ScCuGa₂ (P4/mmm), lutetium dopant on a scandium site (Lu_Sc), 1 out of 8 by DFT (PBEsol) → substitution energy 0.30 eV